Computed values

| crystal | space group | system | theory | result |
|---|---|---|---|---|
| GeVTe3 | P-1, No. 2 | - | r2SCAN+rVV10 | magnetic moment per atom 0.0 μ_B/atom |
| NpPaLi2N4 | I-4m2, No. 119 | - | r2SCAN | electron eff. mass (ab plane) 3.9 m₀; conduction-band effective mass along c 33 m₀ |
| InPt2La | Amm2, No. 38 | - | r2SCAN | V/N 22 Å³/atom |
| Nb4AuC2S | P-6m2 | - | r2SCAN | V/N 14 Å³/atom |
| CuAuZn2 | I4/mmm | - | r2SCAN | Zn quadrupolar coupling magnitude 2.03 MHz; highest zero-field quadrupole resonance frequency of the Zn nuclei 0.610 MHz |
| Zn2CuMgBa2 | Ibam, No. 72 | - | r2SCAN | electric field gradient (EFG) Vzz at barium nuclei -4.32 ×10²¹ V/m²; asymmetry parameter η of the Ba EFG tensor 0.01; Ba quadrupolar coupling magnitude 24.6 MHz; highest zero-field quadrupole resonance frequency of the Ba nuclei 12.3 MHz; electric field gradient (EFG) Vzz at magnesium nuclei 1.51 ×10²¹ V/m²; asymmetry parameter η of the Mg EFG tensor 0.32 |
| Ru3Ba5O12 | Pnma, No. 62 | 99Ru Mössbauer spectrum | r2SCAN | mean IS (vs. metallic Ru) -0.02 mm/s |
| Zn2NiMg8 | C2/m, No. 12 | - | r2SCAN | free-carrier plasma frequency 6.02 eV; rms Fermi velocity ⟨v_F²⟩^(1/2) 9.23 ×10⁵ m/s; ρλ 13.0 ×10⁻¹⁶ Ω m²; min. plasma freq. 5.59 eV; Drude plasma energy (maximum over directions) 6.36 eV; product of resistivity and electron mean free path along the most favourable axis 11.5 ×10⁻¹⁶ Ω m² |
| CeBaNa2Br8 | P2/m, No. 10 | - | r2SCAN+rVV10 | mean Bader basin volume V_Bader of Na 10.1 Å3; mean Bader basin volume V_Bader of Ba 28.6 Å3; mean Bader basin volume V_Bader of Ce 18.8 Å3; mean Bader basin volume V_Bader of Br 43.1 Å3 |
| Ca3Y9Al18CrSiO48 | P1 | - | HSE06 | calculated VBM–CBM gap 1.9 eV |
| Na3GaP2O8 | P-1, No. 2 | - | r2SCAN | ΔEf -2.4 eV per atom |
| PtPdTi4 | P4/mmm, No. 123 | - | r2SCAN | CIELAB lightness L* 83; CIELAB a* -1; CIE b* 5; C* 5 |